We ran GFN1-xTB (tight binding) on fluorite-type CoSi2 (Fm-3m) (+2.25% shear strain between [110] and [001]) and found that its lowest q = 0 optical phonon frequency ν_opt (minus sign if imaginary) is 303.2 cm-1.